Computed values

We ran GW (G0W0@PBE) on monoclinic C₁₄H₁₀Br₂ in P2₁/c (pressure: 1.5 GPa) and found that its theoretical band gap E_g is 5.52 eV.
When trigonal In₃AlN₃As in P3m1 is calculated with PET-OMat-S (machine-learned potential), the E_form is -0.12 eV/atom.
We ran GGA-PBEsol on tetragonal Nb₂FeIr in P4/mmm (remark: doubtful) and found that its MCA energy (positive for easy-axis anisotropy) is 0.328 meV/atom and its uniaxial magnetocrystalline anisotropy constant K_u (positive for easy axis) is 3.545 MJ/m³.
We ran GGA-PBEsol on monoclinic CoCrRhSe₄ in Cm (120° spin spiral) and found that its theoretical band gap E_g is 0.00 eV.
We ran r2SCAN+D3(BJ) on monoclinic Ag₂SbF₈ in C2/m and found that its E_form is -1.95 eV/atom.
We ran WC on rhombohedral Cs₄BeAsP in R3m and found that its E_form is -0.40 eV/atom.
When orthorhombic NiAg₄ in Immm (at the lattice parameters of AuAg₄) is calculated with SevenNet-l3i5 (machine-learned potential), the bulk modulus is 78 GPa.
We ran PET-OMat-S (machine-learned potential) on cubic Ti₇Co in Im3̄m and found that its cell volume per atom is 16.0 Å³ per atom.
When NaSbTe2 in P1 (P1 order with 58% unlike pairs) is calculated with DFT-LDA (remark: doubtful: it includes the strain energy of another functional's geometry), the energy per atom referenced to the C2/c atomic arrangement is -5.265 meV/atom.
When triclinic C₈H₇ClO₂Ru in P1̄ (pressure: 2 GPa) is calculated with HSE06+D3, the theoretical smallest valence-to-conduction band gap at the same k-point is 4.022 eV.
We ran r2SCAN+D3(BJ) on monoclinic C₅H₅ClIAs in P2₁/m and found that its lattice parameter along the a axis is 7.452 angstrom, its cell length b is 6.590 angstrom, its c-axis length is 8.883 angstrom, its crystal density is 2.316 g/cm^3, its average nearest-neighbor distance ⟨d_NN⟩ is 1.300 angstrom and its lattice angle β of the conventional cell is 96.32 deg.
We ran DFT-LDA on orthorhombic Na₂SnI₄ in Cmmm and found that its E_form is -1.23 eV/atom.
When monoclinic CsNa₂TaSe₃O in Cm is calculated with r²SCAN, the cell volume per atom is 29.0 Å³ per atom.
We ran GGA-PBEsol on tetragonal Gd₃O₂F₄ in I4/mmm and found that its elastic tensor component C13 is 83.67 GPa, its elastic tensor component C33 is 227.0 GPa, its elastic tensor component C44 is 63.18 GPa, its maximum spin magnetic moment on a single atom is 6.681 μ_B, its Poisson's ratio from the Hill-averaged bulk and shear moduli is 0.248 and its v_L (polycrystal) is 4.498 km s⁻¹.
We ran RPA@r2SCAN on YLiO2 in P63/mmc and found that its E_form is -3.11 eV/atom.
We ran r²SCAN on Ni2Ge in P-62m and found that its E_form is -0.26 eV/atom. In experiments on Ni2Ge (Pnma), the formation enthalpy is -26.3 kcal/mol, or -0.38 eV/atom (298 K).
When cubic Ti₆Cd₂C in Fm3̄m is calculated with GGA-PBEsol, the electronic density of states near the Fermi level (within about 0.2 eV) is 1.410 states/eV per atom, the spin polarization near the Fermi level is 10.83 % and the maximum spin magnetic moment on a single atom is 0.122 μ_B.
We ran AM05 on cubic Ba₂CoOsO₆ in Fm3̄m (remark: not the ground state) and found that its electronic density of states near the Fermi level (within about 0.2 eV) is 0.817 states/eV per atom, its spin polarization near the Fermi level is 21.27 % and its maximum spin magnetic moment on a single atom is 2.558 μ_B.
When trigonal WVSTe₃ in P3m1 (ferromagnetic order) is calculated with r2SCAN+rVV10, the lattice parameter along the a axis is 3.471 angstrom, the c-axis length is 27.33 angstrom, the crystal density is 7.564 g/cm^3 and the average nearest-neighbor distance ⟨d_NN⟩ is 2.610 angstrom.
When trigonal Hg₃Zn₃S₄Se₂ in P3m1 (uniaxial [112̄0] strain of +0.75%) is calculated with Stillinger-Weber (force field), the cell volume per atom is 23.4 Å³ per atom.
When SiCl4 in I-43m (at 1 GPa) is calculated with r2SCAN+rVV10, the effective mass of electrons is 0.74 mₑ.
When monoclinic Y₂ZnSnO₆ in C2/m is calculated with SevenNet-l3i5+D3(BJ) (machine-learned potential), the isotropic shear modulus μ (Hill approximation) is 31.37 GPa, the isotropic Young's modulus in the Voigt–Reuss–Hill (VRH) scheme is 87.19 GPa, the Poisson's ratio from the Hill-averaged bulk and shear moduli is 0.390, the v_L (polycrystal) is 5.368 km s⁻¹, the transverse elastic wave velocity in the polycrystal is 2.281 km s⁻¹ and the Debye temperature from elastic constants is 329.8 K.
We ran SOGGA11 on trigonal FeC₆Ge₂N₆ in P3̄ (remark: doubtful) and found that its effective mass of electrons is 1.98 mₑ.
We ran PBEsol+DMFT on trigonal SnV₂S₅Te in P3m1 ((0001) in-plane biaxial strain of +1%) and found that its highest long-lived on-site d-electron moment in the paramagnetic (PM) phase is 0.694 μ_B, its maximum instantaneous local moment of a d shell is 1.914 μ_B and its quasiparticle mass enhancement is 1.601.